Computed values

Crystal	Theory	Energy difference for the hop (final minus initial) [eV]	Migration barrier height ΔE_m [eV]
carbon migrating along a path of two O-substituting CH2 units joined by Si⁴⁺ at the interface between (110) silicon and SiO2 (model D, around site 26, with Si–O–Si angles of 156° and 125°)	PET-MAD (a learned potential)	3.59	4.29
Si diffusion across the Si²⁺-O-Si²⁺ bridge with its first Si²⁺ replaced by Ge at the SiO2/Si(001) interface (model A, site 10, Si-O-Si bond angle 139°, strain +6.0%)	HSE06	0.859	2.50
oxygen hop along Si⁰–Si²⁺–O, with Sn substituted for Si⁰ and CH2 for the bridging O, in model A of the Si(001)/SiO2 interface (entry 10, Si–Si distance of 2.37 Å and Si–O–Si bond angle of 138°)	HSE06	0.705	3.81
Si⁰–Si²⁺–O diffusion pathway for hydrogen in the +1 charge state at the interface between (001) silicon and SiO2 (model A, entry 20: Si–Si = 2.36 Å, Si–O–Si = 139°)	PET-MAD (a learned potential)	-0.0297	1.62
Al migration along O-Si⁴⁺-O in a-SiO2 under -4.0% strain (model A, around site 79, Si-O-Si angles 137° and 138°)	r2SCAN (VASP, on a learned potential's structure)	0.512	1.62
C migration along O-Si⁴⁺-O in a-SiO2 under +0.2% strain (model A, around site 2, Si-O-Si angles 119° and 171°)	PET-MAD (a learned potential)	0.00958	2.67
S migration from O via Si⁴⁺ to S substituting for O in amorphous SiO2 (model E, site 31, Si–O–Si angles 120° and 120°)	HSE06 (VASP, on a learned potential's structure)	-0.806	1.30
oxygen diffusion along O–Si⁴⁺–O around site 30 in model B of the Si(001)/SiO2 interface (Si–O–Si bond angles of 153° and 157°)	PET-MAD (a learned potential)	0.276	0.791
B hopping along Si³⁺-O-Si⁴⁺ at a thick rough Si(001)/SiO2 interface, model C (across 12: Si-O-Si 135°) with charge +1	PET-MAD (a learned potential)	-0.964	1.37
C hopping along NH(for O)-Ge(for Si⁴⁺)-NH(for O) at a Si(001)/SiO2 interface, model A (around 4: Si-O-Si 126° and 162°) at -3.0% strain	HSE06	1.65	3.64
O-Si⁴⁺-O pathway for silicon migration around site 32 in glassy SiO2 strained by +1.0% (model E, θ(Si-O-Si) = 120° and 133°)	PET-MAD (a learned potential)	0.432	1.16
atom of phosphorus moving along the Si(III)-O-Si(IV) bridge (no. 19, bridging angle 143°) at the model A interface of silicon (110) and SiO2 under an applied strain of +3.5%	PET-MAD (a learned potential)	0.128	0.989
O diffusion path Pb(on Si0)-Si2+-CH2(on O) (SiO2/Si(111) interface, model C, entry #45, Si-Si = 2.42 Å, Si-O-Si = 139 deg)	r2SCAN (VASP, relaxed)	1.16	3.60
Sb hopping along Si³⁺-Si³⁺-O at a Si(001)/SiO2 interface, model B (entry 2: Si-Si 2.26 Å, Si-O-Si 125°)	PET-MAD (a learned potential)	0.998	1.27
O migrating along Ge-CH2-Si⁴⁺ (Ge substituting for Si⁴⁺ and CH2 for O) in amorphous SiO2 (model B, across 1, Si-O-Si bond angle 114°) under -2.1% strain	HSE06 (VASP, on relaxed structures)	-0.611	0.0247
Ge migration along Si²⁺–O–Si⁴⁺ at a rough Si(001)/SiO2 interface under -4.5% strain (across 15, ∠Si–O–Si = 142°)	PET-MAD (a learned potential)	0.763	1.54